First-principles data

Crystal, Symmetry, Functional, Result
Br5RbTl2Zn, I4/mcm, r2SCAN + SOC, VB spin splitting 0.00 meV; valence-band spin-splitting coefficient α 0.00 eV Å; energy separation of the spin-split conduction bands 0.00 meV; conduction band spin splitting parameter αc 0.00 eV Å
CsGeRbS3, C2/m, r2SCAN + SOC, VB spin splitting 0.00 meV; valence-band spin-splitting coefficient α 0.00 eV Å; energy separation of the spin-split conduction bands 0.00 meV; conduction band spin splitting parameter αc 0.00 eV Å
ClO3ScSr2, P4/nmm, r2SCAN + SOC, VB spin splitting 0.00 meV; valence-band spin-splitting coefficient α 0.00 eV Å; energy separation of the spin-split conduction bands 0.00 meV; conduction band spin splitting parameter αc 0.00 eV Å
r-BS, R-3m, r2SCAN + SOC, VB spin splitting 0.00 meV; valence-band spin-splitting coefficient α 0.00 eV Å; energy separation of the spin-split conduction bands 0.00 meV; conduction band spin splitting parameter αc 0.00 eV Å
Cl6F2Po, P-1, r2SCAN + SOC, VB spin splitting 0.00 meV; valence-band spin-splitting coefficient α 0.00 eV Å; energy separation of the spin-split conduction bands 0.00 meV; conduction band spin splitting parameter αc 0.00 eV Å
CsO6UV, P21/c, r2SCAN + SOC, VB spin splitting 0.00 meV; valence-band spin-splitting coefficient α 0.00 eV Å; energy separation of the spin-split conduction bands 0.00 meV; conduction band spin splitting parameter αc 0.00 eV Å
B5CaLaO10, P21/c, r2SCAN + SOC, VB spin splitting 0.00 meV; valence-band spin-splitting coefficient α 0.00 eV Å; energy separation of the spin-split conduction bands 0.00 meV; conduction band spin splitting parameter αc 0.00 eV Å
BeNH, P4/nmm, r2SCAN + SOC, VB spin splitting 0.00 meV; valence-band spin-splitting coefficient α 0.00 eV Å; energy separation of the spin-split conduction bands 0.00 meV; conduction band spin splitting parameter αc 0.00 eV Å
Rb2Pd(NO2)2Cl2, Cmce, r2SCAN + SOC, VB spin splitting 0.00 meV; valence-band spin-splitting coefficient α 0.00 eV Å; energy separation of the spin-split conduction bands 0.00 meV; conduction band spin splitting parameter αc 0.00 eV Å
IrRb3Rh2Se6, C2/m, r2SCAN + SOC, VB spin splitting 0.00 meV; valence-band spin-splitting coefficient α 0.00 eV Å; energy separation of the spin-split conduction bands 0.00 meV; conduction band spin splitting parameter αc 0.00 eV Å
Ge4Se9, Pca21, r2SCAN + SOC, VB spin splitting 0.00 meV; valence-band spin-splitting coefficient α 0.11 eV Å; energy separation of the spin-split conduction bands 8 meV; conduction band spin splitting parameter αc 0.15 eV Å
Ag3BS3, C2/c, r2SCAN + SOC, VB spin splitting 0.00 meV; valence-band spin-splitting coefficient α 0.00 eV Å; energy separation of the spin-split conduction bands 0.00 meV; conduction band spin splitting parameter αc 0.00 eV Å
C18H14FNO3S, P-1, r2SCAN + SOC, VB spin splitting 0.00 meV; valence-band spin-splitting coefficient α 0.00 eV Å; energy separation of the spin-split conduction bands 0.00 meV; conduction band spin splitting parameter αc 0.00 eV Å
scheelite GeO4Zr, -, r2SCAN + SOC, VB spin splitting 0.00 meV; valence-band spin-splitting coefficient α 0.00 eV Å; energy separation of the spin-split conduction bands 0.00 meV; conduction band spin splitting parameter αc 0.00 eV Å
C22H24O4S2, P-1, r2SCAN + SOC, VB spin splitting 0.00 meV; valence-band spin-splitting coefficient α 0.00 eV Å; energy separation of the spin-split conduction bands 0.00 meV; conduction band spin splitting parameter αc 0.00 eV Å
C21H21ClO3Sn, R3, r2SCAN + SOC, VB spin splitting 0.00 meV; energy separation of the spin-split conduction bands 0.00 meV
Ag2NaPSe4, I-42m, r2SCAN + SOC, VB spin splitting 3 meV; valence-band spin-splitting coefficient α 0.15 eV Å; energy separation of the spin-split conduction bands 0.00 meV; conduction band spin splitting parameter αc 0.06 eV Å
InLaOSe2, Aem2, r2SCAN + SOC, VB spin splitting 0.00 meV; energy separation of the spin-split conduction bands 6 meV
K2NiF4-type Ca2O4Si, -, r2SCAN + SOC, VB spin splitting 0.00 meV; valence-band spin-splitting coefficient α 0.00 eV Å; energy separation of the spin-split conduction bands 0.00 meV; conduction band spin splitting parameter αc 0.00 eV Å
BiCaO6SbSr, P222, r2SCAN + SOC, VB spin splitting 0.00 meV; energy separation of the spin-split conduction bands 0.00 meV; conduction band spin splitting parameter αc 0.15 eV Å
C7H12Cl3NO4S, P-1, r2SCAN + SOC, VB spin splitting 0.00 meV; valence-band spin-splitting coefficient α 0.00 eV Å; energy separation of the spin-split conduction bands 0.00 meV; conduction band spin splitting parameter αc 0.00 eV Å
AcF8Hg2Na, P2/m, r2SCAN + SOC, VB spin splitting 0.00 meV; valence-band spin-splitting coefficient α 0.00 eV Å; energy separation of the spin-split conduction bands 0.00 meV; conduction band spin splitting parameter αc 0.00 eV Å
PtC2N2H8Cl2, P-1, r2SCAN + SOC, VB spin splitting 0.00 meV; valence-band spin-splitting coefficient α 0.00 eV Å; energy separation of the spin-split conduction bands 0.00 meV; conduction band spin splitting parameter αc 0.00 eV Å
C6H5Br3Se, C2/c, r2SCAN + SOC, VB spin splitting 0.00 meV; valence-band spin-splitting coefficient α 0.00 eV Å; energy separation of the spin-split conduction bands 0.00 meV; conduction band spin splitting parameter αc 0.00 eV Å